| Formula | Symmetry | Case | Method | Remark | Result | experiment |
|---|---|---|---|---|---|---|
| GaAs, doped with 10^19.7 cm⁻³ Zn, grown at 1000 °C with anion share 0.6 | - | - | VASP (PBEsol with hybrid band edges) | - | log10 of the holes per cm³ 19.70; supersaturation -0.336 eV | - |
| rock-salt yttrium phosphide | Fm-3m, no. 225 | - | r2SCAN+rVV10 | - | density 4.38 g/cm³; energy above competing phases -271 meV/atom; cohesive energy 5.83 eV/atom; states at Fermi level 0.08 per eV per atom | density 4.32 g/cm³ (X-ray), cohesive energy 1051 kJ/mol (heats of formation) |
| trigonal CuSe (copper(II) selenide) | P-3m1, no. 164 | - | r²SCAN | - | formation energy -0.1 eV/atom | CuSe (α, P63/mmc): formation enthalpy -39.5 kJ/mol, or -0.205 eV/atom (298.15 K, direct synthesis calorimetry) |
| Pd(111), 150 °C | - | - | RPBE harmonic vibrations | - | M-CO stretch of atop CO 446 cm⁻¹; C-O stretch of atop CO 2055 cm⁻¹ | - |
| cubic AlC3N3 | Fm-3m, no. 225 | - | HSE06 | - | theoretical band gap 6.8 eV | - |
| rhombohedral MoTaLi3N4 | R3m, no. 160 | - | r²SCAN | - | net magnetic moment 0.0 μB/atom | - |
| WS2, doped with 10^19 cm⁻³ Ta, grown at 900 °C with anion share 0.4 | - | - | Our DFT code (r2SCAN) | an upper limit | log10 of the compensating charge per cm³ 12 | - |
| (110) orthorhombic RhV surface | Cmmm, no. 65 | - | r2SCAN+rVV10 | - | surface energy 2.8 J/m2 | - |
| La2NiCu | Fm-3m | - | r²SCAN | - | formation energy -0.1 eV/atom | - |
| NaAlS2 | R-3m | - | r²SCAN | - | volume 18 Å³/atom | - |
| LaPtGe2 | Immm | (105) surface | r²SCAN | - | work function 3.7 eV | - |
| trigonal V2Si2O9 | P-3m1, no. 164 | - | r²SCAN | - | density 2.35 g/cm³; energy above competing phases 51 meV/atom; cohesive energy 6.08 eV/atom | - |